{"compound": "Ga3Zr5Si", "space_group": "P63/mcm", "method": "r2SCAN", "mass density [g/cm³]": 6.62, "E_hull (compound itself excluded from the hull) [meV per atom]": 85, "cohesive energy [eV per atom]": 5.30, "DOS at EF [per eV per atom]": 0.66}
{"compound": "MnZn3Se4", "space_group": "P-43m", "method": "PBEsol+DMFT at 600 K, paramagnetic", "maximum DMFT instantaneous local moment √⟨m_z²⟩ [Bohr magnetons]": 4.82, "largest long-lived local moment along one axis in paramagnetic DMFT [Bohr magnetons]": 4.8, "paramagnetic DFT+DMFT gap [eV]": 1.9}